W-terminated WC(0001), bare, reaction Ru(dmbd)(CO)3 → C9H9O3Ru* + H* (by C-H scission; Ru(dmbd)(CO)3 = tricarbonyl(2,3-dimethylbutadiene)ruthenium), simulation cell cross-section 0.88 nm²; r²SCAN+rVV10 (remark: crowded by its periodic images); Bader charge of the reacting C atom at the transition state -0.66 e; Bader charge of the reacting H atom at the transition state -0.17 e